formula, space group, case, theory, remark, result, expt.
Er₂Ba₃O₅Te, P4/mmm, -, r2SCAN, -, density 6.96 g/cm³; energy above competing phases 7 meV/atom, -
Σ5(210) Cu boundary containing C solute, -, -, VASP (PBEsol), -, work of separation 2.80 J/m²; segregation energy -0.655 eV per solute; segregation energy of the least bound solute -0.655 eV; boundary expansion 0.526 Å, -
In knocked out of InP at −2.5% strain, -, -, PBEsol with the dimer method, -, barrier against return 0.588 eV, -
(110) GaPtLi₂ surface, F4̄3m, -, PBE, -, surface energy 0.9 J/m², -
OsScSi, P6̄2m, -, PBEsol, -, computed band gap 0.0 eV, -
AgNi₄La, F4̄3m, -, r2SCAN, -, computed band gap 0.0 eV, -
La3Co4Ge2Si2, I4/mmm, -, r2SCAN, -, largest atomic moment 1.11 μB; magnetisation 0.00 T; size of the spin polarisation at Fermi level 0.0 %; lead of parallel spins over the best other order -12 meV per magnetic atom, -
CdPd₂Dy₅, I4/mcm, -, r2SCAN, 4f moments left out; the magnetic order is undecided, magnetic moment 0.1 μB per atom, -
"AlN: AlN with 1 B, 1 Sc and 1 H added, and 2 Al removed, in charge state −1, structure 1d6cd0", -, -, our DFT code (PBEsol), -, energy from the start -1.72 eV, -
Cs₂NiF₆ (cesium hexafluoronickelate(IV)), Fm3̄m, -, r2SCAN, -, formation energy -2.5 eV per atom, -
"NV in diamond (charge state −1, cap: 2 × Ge, strain: (+1, +1, 0)%, ¹³C abundance: 0.57%)", -, -, r²SCAN with core polarisation, -, contact coupling a of ¹³C at C1 150 MHz, -
(012) IrHfSi surface, Pnma, -, r2SCAN, -, surface energy 2.4 J/m², -
Cs3S5, P1, -, r²SCAN+rVV10, -, energy above competing phases 26 meV/atom, -
(021) Cu₂PbO₂ surface, C2/c, -, r²SCAN+rVV10, -, semilocal electron affinity 3.59 eV; semilocal ionisation energy 4.35 eV, -
Sr3NiRh, R3m, -, r²SCAN+rVV10, -, magnetic moment 0.0 μB per atom, -
(0001) LiAs₄O₆I surface, P6/mmm, another cut, r²SCAN+rVV10, perhaps lowered by a distortion, surface energy 0.7 J/m², -
vacancy-ordered double perovskite cesium hexachlorostannate, Fm3̄m, -, HSE06, -, computed band gap 3.9 eV, band gap 3.9 eV (vacancy-ordered double perovskite)
10^20.7 cm⁻³ Nb-doped WS₂ from growth at 1100 °C and anion share 0.8, -, -, our DFT code (r²SCAN), -, log10 of the holes per cm³ 20.70; acceptor level 0.110 eV; log10 of the solubility per cm³ 20.87; supersaturation -0.133 eV, -
H|Si4|CH3 with 15.5×10¹² electrons per cm², -, -, r2SCAN, -, Stark shift of the gap -48 meV; gate voltage 2.09 V; capacitance-equivalent thickness 1.73 nm, -
Pt5Si2, C2/c, (11-1) surface, r2SCAN, -, work function 5.3 eV, -
CuSbI, R3̄m, -, HSE06+D3, -, computed least direct gap 1.65 eV; density 6.23 g/cm³, -
RbNbB₂O₆, R3̄m, -, r2SCAN, -, formation energy -2.7 eV per atom, -
AlKSbH, P3m1, -, r²SCAN+rVV10, -, density 3.19 g/cm³; energy above competing phases -61 meV/atom; cohesive energy 2.91 eV/atom, -
H|Si1Ge1|H at −1% strain with 25×10¹² holes per cm², -, -, r2SCAN, -, Stark shift of the gap -66 meV, -
FePS, P2₁/c, -, r2SCAN, -, volume 13 Å³ per atom, -
"CdTe, doped with 10^16.9 cm⁻³ Li, grown at 650 °C with anion share 1", -, -, HSE (33% exact exchange) defect energies in mass action, -, log10 of the holes per cm³ 16.92; log10 of the compensating charge per cm³ 14.38; supersaturation -0.808 eV, -
CuNi₄Sc, P6̄m2, -, r2SCAN, -, volume 13 Å³ per atom, -
Ag₂Si₂O₅, Pc, -, "r²SCAN, of the electrons alone, at long wavelengths", -, refractive index 1.779; birefringence 0.106, -
Sn₄Sc₁₆O₁₉F₁₈, P1, no spin, HSE06+D3, -, computed least direct gap 2.41 eV; density 4.52 g/cm³, -
ThAc₂O₅, R3̄m, -, r2SCAN, -, formation energy -3.8 eV per atom, -
"20 µm of 2H-AlGaN2, doped to 2.8e16 cm⁻³", -, -, PBEsol, -, energy above the binaries 7.9 meV per atom, -
SnRh₃B, P4/mbm, -, r2SCAN, -, volume 14 Å³ per atom, -